orthorhombic K2Li2SnTe4 in Fmm2, +2.4% (001) biaxial strain; DFT (PBEsol); theoretical energy gap 1.0 eV
anticotunnite Li2S; DFT (PBEsol); theoretical energy gap 3.8 eV